Simulation summary

With HSE06, we obtain for Pr7ScNi8Bi8 in F-43m a ρ of 9.26 g/cm³ and a formation energy with respect to competing phases of 12 meV/atom.